Calculated properties

ZrSi2O6 [C222, No. 21], ε_biax = -3% in the (100) plane | HSE06@PBE | calculated minimum direct energy gap 6.992 eV
TiMoN2 [P3m1] | PBE | cell volume per atom 12.0 Å^3/atom